Calculated properties

| Formula | Space group | Case | Theory | γ_surf [J/m^2] |
|---|---|---|---|---|
| AuSnSb2 | Cmmm, No. 65 | (100) facet, 8.8 Å film | GGA-PBEsol | 0.52 |